When Sr₃Cr₂O₈ in C2, no. 5 is calculated with r2SCAN, the formation energy from the elements is -2.71 eV/atom.

We ran r2SCAN on a free-standing 2D crystal of ZrV₂SnSe₈ in C2, no. 5 (1-layer slab) (remark: doubtful: it includes the strain energy of another functional's geometry) and found that its formation energy from the elements is -0.83 eV/atom.

We ran rVV10 on FeGeOSe in Pca2₁, no. 29 (remark: not the ground state) and found that its formation energy from the elements is -0.59 eV/atom.

We ran r2SCAN on NbW₃Ni₄Ge₄ in Pm, no. 6 and found that its formation energy from the elements is -0.15 eV/atom.

We ran r²SCAN+rVV10 on scheelite-type yttrium vanadate and found that its formation energy from the elements is -3.34 eV/atom.

We ran PBEsol on Sc₃Ti₅N₈ in R-3m, no. 166 and found that its formation energy from the elements is -1.98 eV/atom.

In experiments on CaSiO3 (P-1), the formation enthalpy is -1635 kJ/mol, or -3.389 eV/atom (triclinic). We ran AM05 on breyite (monocalcium silicate) in P-1, no. 2 (remark: doubtful: it includes the strain energy of another functional's geometry) and found that its formation energy from the elements is -3.00 eV/atom.

We ran PBEsol on NaRhS₂ in P-3m1, no. 164 and found that its formation energy from the elements is -0.83 eV/atom.

We ran MACE-MPA-0 (machine-learned potential) on Ni₅Co₃Cu₃ in Cm, no. 8 and found that its formation energy from the elements is 0.07 eV/atom.

When BaCuZn₂ in R-3m, no. 166 is calculated with PET-OMAD-S (machine-learned potential), the formation energy from the elements is -0.13 eV/atom.

We ran WC on Mg₃V₂O₈ (magnesium orthovanadate) in Cmce, no. 64 (remark: doubtful: it includes the strain energy of another functional's geometry) and found that its formation energy from the elements is -2.65 eV/atom.

When B₆AlInSb₆As₂ in Fmm2, no. 42 is calculated with PBEsol, the formation energy from the elements is 0.33 eV/atom.

We ran PET-MAD-S 1.6 (machine-learned potential) on Zr₆RuIn₂ in P-62m, no. 189 and found that its formation energy from the elements is -0.38 eV/atom.

When Rb₂LiHgF₆ in Fm-3m, no. 225 is calculated with r2SCAN, the formation energy from the elements is -2.38 eV/atom.

When YLu3S4Te2 in C2 is calculated with r2SCAN, the formation energy from the elements is -2.11 eV/atom.

We ran PBEsol on BaAg₂GeS₄ in I222, no. 23 and found that its formation energy from the elements is -0.81 eV/atom.

When VSnSe4 in C2/m is calculated with r2SCAN (remark: doubtful: it includes the strain energy of another functional's geometry), the formation energy from the elements is -0.59 eV/atom.

When Nb₄Co₄Ga₂SbAs in I-4, no. 82 is calculated with MACE-MPA-0 (machine-learned potential), the formation energy from the elements is -0.32 eV/atom.

When Sn₃PtTe₈ in P-3m1, no. 164 is calculated with PBEsol, the formation energy from the elements is -0.21 eV/atom.

When MgV₂Ir₃ in P4/mmm, no. 123 is calculated with HSE06 (remark: doubtful: it includes the strain energy of another functional's geometry), the formation energy from the elements is -0.56 eV/atom.

When Ca3ZnAl3Ge2 in P-62m is calculated with PBEsol, the formation energy from the elements is -0.49 eV/atom.

When La₂Pd₄ZnHg₃ in C222, no. 21 is calculated with r²SCAN+SOC (remark: doubtful: it includes the strain energy of another functional's geometry), the formation energy from the elements is -0.60 eV/atom.

When Rb4KF5 in I4/m is calculated with HSE06, the formation energy from the elements is -2.74 eV/atom.

We ran r2SCAN on Cs₂SrMgBr₆ in Fm-3m, no. 225 and found that its formation energy from the elements is -2.19 eV/atom.

We ran LDA on Ba₂SrCl₆ in P-62m, no. 189 and found that its formation energy from the elements is -2.79 eV/atom.

When a sheet of Ga2SeS in R3m (1 layer) is calculated with r²SCAN+D3(BJ), the formation energy from the elements is -0.69 eV/atom.

We ran LDA on La₂Ni₄P₃ in I-4m2, no. 119 (remark: doubtful: it includes the strain energy of another functional's geometry) and found that its formation energy from the elements is -0.93 eV/atom.

When La₂ZnAg₇ in Amm2, no. 38 is calculated with SOGGA, the formation energy from the elements is -0.11 eV/atom.

When Ag₂CuInS₄ in I-4, no. 82 is calculated with PBEsol, the formation energy from the elements is -0.24 eV/atom.

We ran r2SCAN on YMn₂Ga₄ in I4/mmm, no. 139 and found that its formation energy from the elements is -0.39 eV/atom.

We ran r²SCAN-L on NbW2B6 in R-3m (remark: doubtful: it includes the strain energy of another functional's geometry) and found that its formation energy from the elements is -0.26 eV/atom.

When Zr₂SiGeO₈ in I-4m2, no. 119 is calculated with PBEsol, the formation energy from the elements is -2.96 eV/atom.